We ran LDA on the (110) surface of Nb4Ru5Zn (space group P4/mmm) (8.9 Å film) (remark: doubtful: it includes the strain energy of another functional's geometry) and found that its E_surf is 2.5 J/m². When the (110) surface of ZrRuRhGa (space group F-43m) (6.6 Å film) is calculated with r²SCAN+SOC (remark: doubtful: it includes the strain energy of another functional's geometry), the E_surf is 2.1 J/m². We ran r²SCAN+SOC on the (001) surface of ZrGe3 (space group Cmcm) (9.6 Å film) (remark: doubtful: it includes the strain energy of another functional's geometry) and found that its E_surf is 1.1 J/m². When the (100) facet of Rb2NbO3F (space group I4mm) (6.0 Å thick film) is calculated with PBEsol, the E_surf is 0.7 J/m². When the (101) surface of Ba3Sr4 (space group I4/mmm) (9.5 Å film) is calculated with r²SCAN+D4, the E_surf is 0.4 J/m². We ran PBEsol on the (11-20) facet of ZnAlAsS (space group R3m) (5.9 Å thick film) and found that its E_surf is 0.7 J/m². We ran vdW-DF-C09 on the (001) facet of ZnVO3 (space group P-1) (15.0 Å thick film) (remark: doubtful: it includes the strain energy of another functional's geometry) and found that its E_surf is 0.7 J/m². We ran SevenNet-l3i5+D3(BJ) (machine-learned potential) on the (100) surface of Cd2Hg2ZnS5 (space group I-4m2) (8.1 Å film) and found that its E_surf is 0.5 J/m². We ran r²SCAN+SOC on the (110) surface of Zr8Au (space group I4/mmm) (13.5 Å film) and found that its E_surf is 1.8 J/m². We ran HSE06 on the (100) facet of Rb2PdSSe (space group Cmc2_1) (3.7 Å thick film) and found that its E_surf is 0.4 J/m². We ran PBEsol on the (001) facet of TiNb2 (space group Cmcm) (4.7 Å thick film) and found that its E_surf is 2.1 J/m². We ran r2SCAN on the (100) facet of VRuNiGa (space group I-4m2) (3.8 Å thick film) and found that its E_surf is 2.4 J/m². When the (100) facet of BiInSe3 (space group Pnma) (14.7 Å thick film) is calculated with HSE06, the E_surf is 0.3 J/m². We ran PBEsol on the (100) facet of B3N2P (space group I-4m2) (4.2 Å thick film) and found that its E_surf is 1.8 J/m². We ran r2SCAN on the (010) surface of Cs2OsO2F4 (space group C2/m) (12.6 Å film) and found that its E_surf is 0.3 J/m². When the (101) facet of LaCr2P2 (space group I4/mmm) (10.7 Å thick film) is calculated with PET-OMat-S (machine-learned potential), the E_surf is 1.4 J/m².